Calculated properties

monoclinic ZrO2 [P2_1/c, monoclinic], oxygen-site nitrogen, charge +2, spin 1/2, on the O site with 3 Zr at a mean 2.09 Å, about C1 symmetry, nucleus: O with 3 Zr at 2.06 to 2.13 Å, 2.72 Å from the atom with the most spin | DD-PBE0 on HSE06 geometries | isotropic ¹⁷O hyperfine coupling a -8.25 MHz | axial ¹⁷O hyperfine coupling b (A∥ = a + 2b) -4.61 MHz | quadrupole coupling eQVzz/h of ¹⁷O -0.86 MHz | net spin on the atom (in its Voronoi cell) 0.026 electrons
anatase TiO2, titanium-site aluminum, charge +1, spin 1, about Cs symmetry, nucleus: O with 3 Ti at 1.92 to 2.00 Å, 2.78 Å from the atom with the most spin, mean of 2 alike | DD-PBE0 on HSE06 geometries (remark: a lower, rearranged state exists) | isotropic ¹⁷O hyperfine coupling a -3.20 MHz | axial ¹⁷O hyperfine coupling b (A∥ = a + 2b) -3.16 MHz | quadrupole coupling eQVzz/h of ¹⁷O -1.10 MHz | net spin on the atom (in its Voronoi cell) 0.036 electrons
alpha-quartz SiO2 [P3221], interstitial Pt, charge -1, spin 1/2, about C1 symmetry, nucleus: O with 2 Si at 1.60 to 1.63 Å, 3.17 Å from the atom with the most spin | PBEsol on HSE06 geometries (remark: this charge is never the stable one) | isotropic ¹⁷O hyperfine coupling a -11.9 MHz | axial ¹⁷O hyperfine coupling b (A∥ = a + 2b) -2.00 MHz | quadrupole coupling eQVzz/h of ¹⁷O -5.30 MHz | net spin on the atom (in its Voronoi cell) 0.019 electrons
monoclinic HfO2 [P21/c], As on Hf's site, charge -2, spin 1/2, about C1 symmetry, nucleus: O with 1 As at 1.86 Å and 2 Hf at 2.02 to 2.16 Å, 1.86 Å from the atom with the most spin | HSE06 hybrid DFT (remark: this charge is never the stable one) | isotropic ¹⁷O hyperfine coupling a -8.81 MHz | axial ¹⁷O hyperfine coupling b (A∥ = a + 2b) -8.65 MHz | quadrupole coupling eQVzz/h of ¹⁷O -3.77 MHz | field-gradient asymmetry η 0.52 | net spin on the atom (in its Voronoi cell) 0.064 electrons | net s spin on the atom (in its PAW sphere) 0.001 electrons
α-Al2O3, oxygen-site nitrogen, charge 0, spin 1/2, about C2 symmetry, nucleus: O with 4 Al at 1.85 to 1.97 Å, 2.86 Å from the atom with the most spin, mean of 2 alike | DD-PBE0 on HSE06 geometries | isotropic ¹⁷O hyperfine coupling a -0.53 MHz | axial ¹⁷O hyperfine coupling b (A∥ = a + 2b) -0.88 MHz | quadrupole coupling eQVzz/h of ¹⁷O 2.49 MHz | net spin on the atom (in its Voronoi cell) 0.003 electrons
InGaZnO4 [P2/m, monoclinic], oxygen-site phosphorus, Ga and Zn ordered in rows, charge +2, spin 1/2, on the O site with 2 Ga and 2 Zn at a mean 2.03 Å, about C1 symmetry, nucleus: O with 1 Ga at 1.96 Å and 3 In at 2.18 to 2.33 Å, 2.77 Å from the atom with the most spin | r²SCAN on HSE06 geometries (remark: this charge is never the stable one; in a test radical the isotropic part was over 25% off the all-electron value) | isotropic ¹⁷O hyperfine coupling a -11.2 MHz | axial ¹⁷O hyperfine coupling b (A∥ = a + 2b) -6.95 MHz
MgO, oxygen-site phosphorus, charge +2, spin 1/2, about C2 symmetry, nucleus: O with 6 Mg at 2.08 to 2.14 Å, 3.22 Å from the atom with the most spin, mean of 2 alike | PBEsol on HSE06 geometries (remark: this charge is never the stable one) | isotropic ¹⁷O hyperfine coupling a -4.65 MHz | axial ¹⁷O hyperfine coupling b (A∥ = a + 2b) -3.67 MHz | quadrupole coupling eQVzz/h of ¹⁷O 0.63 MHz | net spin on the atom (in its Voronoi cell) 0.023 electrons
Si2N2O [Cmc2_1, orthorhombic], oxygen on the nitrogen site, charge 0, spin 1/2, about C1 symmetry, nucleus: O with 2 Si at 1.62 Å, 3.48 Å from the atom with the most spin | DD-PBE0 on HSE06 geometries (remark: this charge is never the stable one) | isotropic ¹⁷O hyperfine coupling a -7.29 MHz | axial ¹⁷O hyperfine coupling b (A∥ = a + 2b) -1.47 MHz | quadrupole coupling eQVzz/h of ¹⁷O -5.49 MHz | net spin on the atom (in its Voronoi cell) 0.036 electrons
HfSiO4 [I41/amd], Si on Hf's site, charge -1, spin 1/2, about C1 symmetry, nucleus: O with 2 Si at 1.66 to 1.74 Å and 1 Hf at 2.29 Å, 1.74 Å from the atom with the most spin | HSE06 hybrid DFT | isotropic ¹⁷O hyperfine coupling a -66.5 MHz | axial ¹⁷O hyperfine coupling b (A∥ = a + 2b) -7.80 MHz | quadrupole coupling eQVzz/h of ¹⁷O -5.01 MHz | field-gradient asymmetry η 0.68 | net spin on the atom (in its Voronoi cell) 0.048 electrons | net s spin on the atom (in its PAW sphere) 0.007 electrons
HfZrO4 [Pc, monoclinic], hafnium-site copper, polar orthorhombic phase, Hf and Zr in alternate (001) planes, charge -2, spin 1/2, about C1 symmetry, nucleus: O with 2 Zr at 2.12 to 2.26 Å and 2 Hf at 2.13 to 2.25 Å, 4.45 Å from the atom with the most spin | HSE06 hybrid DFT | isotropic ¹⁷O hyperfine coupling a -1.51 MHz | axial ¹⁷O hyperfine coupling b (A∥ = a + 2b) -0.68 MHz | quadrupole coupling eQVzz/h of ¹⁷O -1.53 MHz | field-gradient asymmetry η 0.46 | net spin on the atom (in its Voronoi cell) 0.004 electrons | net p spin on the atom (in its PAW sphere) 0.003 electrons
ZnO, defect pair of an oxygen vacancy defect and zinc-site copper, charge +2, spin 1/2, about Cs symmetry, nucleus: O with 1 Cu at 1.85 Å and 3 Zn at 1.97 to 2.02 Å, 1.85 Å from the atom with the most spin, mean of 2 alike | PBEsol on HSE06 geometries | isotropic ¹⁷O hyperfine coupling a -8.05 MHz | axial ¹⁷O hyperfine coupling b (A∥ = a + 2b) -16.2 MHz | quadrupole coupling eQVzz/h of ¹⁷O -1.58 MHz | net spin on the atom (in its Voronoi cell) 0.098 electrons
α-quartz GeO2 [P3_121, trigonal], oxygen divacancy, charge +1, spin 1/2, about C1 symmetry, nucleus: O with 2 Ge at 1.73 to 1.78 Å, 1.78 Å from the atom with the most spin, the lower in isotropic coupling's size of 2 such | r²SCAN on HSE06 geometries (remark: this charge is never the stable one; in a test radical the isotropic part was over 25% off the all-electron value) | isotropic ¹⁷O hyperfine coupling a -6.27 MHz | axial ¹⁷O hyperfine coupling b (A∥ = a + 2b) -15.7 MHz